| Compound | System | Method | Magnetic moment within the Pt's atomic spheres (at 163.2 fs) [μB] | Magnetic moment within the Pt's atomic spheres (at 206.59 fs) [μB] | Magnetic moment within the Pt's atomic spheres (at 263.84 fs) [μB] |
|---|---|---|---|---|---|
| clean (111)-oriented platinum surface | recoil ejection of Pt from the surface, 25° off-normal (outward) kick at a random open azimuth to the topmost Pt with 9 Pt-Pt bonds to the surface, 10.52 eV, one trajectory, 0.80 nm² cell, 0 K | r²SCAN molecular dynamics | 1.30 | 1.46 | 1.52 |